First-principles data

According to r2SCAN-L, P on the Sb site (PSb) (6-fold site) in InSb-IV (space group #63) (sublattice concentration 1/12) has an average DOS within approximately ±0.4 eV of the Fermi level of 0.329 states/eV per atom.

Experiment gives bulk PtBiSe (pyrite type) a band gap of 0 eV (a metal, no gap). According to r2SCAN+SOC, the (001) surface of PtBiSe (space group P213) (12.9 Å film) has a calculated VBM–CBM gap of 0.00 eV.

At the HISS level, the (110) surface of SnCu₂Sc₂ (space group #65) (film thickness 3.9 Å) shows a work function φ of 3.40 eV.

At the DFT-PBEsol level, a (110)-oriented film of Ir₈Mg (thickness ≈ 12 Å, indexed as {100} in the underlying cubic cell) shows a work function φ of 5.53 eV.

At the TPSS level, MoZr₂SnS₈ (space group #12) shows an average DOS within approximately ±0.4 eV of the Fermi level of 0.388 states/eV per atom.

At the PET-OMAD-S (machine-learned potential) level, YPt2Pd3 (space group R-3m) shows an elastic constant C44 of 49.01 GPa, a Poisson's ratio from the Hill-averaged bulk and shear moduli of 0.338, a polycrystalline longitudinal sound velocity of 4.337 km/s, a transverse acoustic velocity vT in polycrystalline form of 2.144 km/s and a Debye temperature from elastic constants of 284.5 K.

At the r2SCAN+rVV10 level, In substituting for V in VMoO5 (space group P4/n) (1 in 4) shows a total magnetic moment per cell of 2 μB and a highest spin moment of any atom of 0.641 μB.

According to DFT-r2SCAN, the (010) surface of Pt₆Rh₂Ru (space group #12) (film thickness 5.8 Å) has a work function φ of 5.46 eV.